Task: estimate the r2SCAN+rVV10 result for a C atom (bonded to 3 H and In, and to Hf of the surface) of intact adsorbed InMe3 on F-terminated amorphous HfO₂ (6.7 F nm⁻²) (surface coverage 0.84 nm⁻²) (remark: one small patch, and a learned potential made the glass; the surface is metastable, as it has a lower form).
Answer: shortest bond length C-H 1.09 Å, longest bond length C-H 1.10 Å, bond length C-In 2.26 Å, bond length C-Hf (to the surface) 2.72 Å and height above the adsorbate-free surface's top heavy atom -1.2 Å